Simulation summary

compound  space group  system  functional  remark  result  measured
SiGe  P21/m  +1.2% biaxial strain in the (001) plane  Tersoff (force field)  -  energy relative to the unstrained cell 3.531 meV/atom; mean in-plane stress, positive in tension 2.181 GPa  -
LiAg2Al intermetallic  #221  -  r2SCAN  doubtful  density of states within about 0.4 eV of the Fermi level 0.283 states/eV per atom; energy relative to the Fm-3m order 68.31 meV/atom  -
calcium magnesium fluoride (CaMgF4)  #63  -  PBE+D3  -  energy relative to the Pmn21 structure 13.60 meV/atom  -
Ta3Sn intermetallic  #223  +2.4% biaxial strain in the (001) plane, other dimensions held  LDA  -  density of states within about 0.2 eV of the Fermi level 1.145 states/eV per atom  -
NaPSeTe  R3m  -  PBEsol  -  elastic constant C33 62.62 GPa; elastic constant C44 19.62 GPa; Poisson's ratio (Hill average) 0.258; longitudinal speed of sound in a polycrystal 4.043 km/s; transverse speed of sound in a polycrystal 2.308 km/s; elastic Debye temperature 266.0 K  -
ordered LiBr0.75Cl0.25  #221  +2.25% shear strain between [001] and [110]  PBE  -  mean distance to the nearest neighbour 2.716 Å; shortest distance from Li to its first shell of neighbours 2.716 Å; longest distance from Li to its first shell of neighbours 2.716 Å  -
aluminum antimonide (AlSb)  #129  -  r2SCAN  doubtful: it includes the strain energy of another functional's geometry  formation energy 0.25 eV/atom  AlSb (zincblende, F-43m): formation enthalpy = -50.2 kJ/mol (300 K)
willemite-II Si3N4  I-43d  -1.5% uniaxial strain along [001]  PBE  -  calculated band gap 4.01 eV  unstrained Si3N4 (amorphous): band gap = 5.0 eV (stoichiometric)